Crystal & Space group & System & Theory & Remark & Electron affinity [eV] \\
\hline
Lu2In3N5 & Immm & (010) surface, 9.5 Å film & PBE & - & 3.76 \\
ZrSSe & No. 156 & two-dimensional crystal, N = 4 layers & HSE06 & doubtful & 4.96 \\
AlBAsSb(11$\bar{2}$0) surface & No. 160 & film 7.8 angstroms in thickness & r2SCAN+D3(BJ) & - & 4.34 \\
ordered Hg$_{0.5}$Zn$_{0.5}$Se(11$\bar{2}$0) surface & No. 156 & film 4.2 angstroms in thickness & PBE+D3(BJ) & - & 3.89 \\
Li$_2$GaAlO$_4$(0 1 0) surface & No. 12 & film 7.1 angstroms in thickness & PBEsol & - & 3.13 \\
BiSbSeTe2 & Pm & sheet, 2 layers & r2SCAN+D3(BJ) & doubtful & 4.34 \\
ordered In$_{0.5}$Ga$_{0.5}$S & No. 160 & two-dimensional crystal, 1L & HSE06@PBE & doubtful & 3.89 \\
CdZnSSe(11$\bar{2}$0) surface & No. 156 & film 6.1 angstroms in thickness & PBE0@PBE & - & 3.21 \\